{"formula": "Hf4Zr3N7", "sg": "R-3m", "case": "-1% uniaxial strain along [0001]", "xc": "DFT-PBEsol", "DOS within ~0.4 eV of EF [states/eV per atom]": 0.298, "elastic strain energy [meV/atom]": 1.264, "applied uniaxial stress (σ > 0 for tension) [GPa]": -3.422}
{"formula": "YAl3O6", "sg": "R3", "case": "uniaxial strain ε = -3.6% along [0001]", "xc": "DFT (LDA)", "calculated lowest direct band-gap energy E_dir [eV]": 4.843}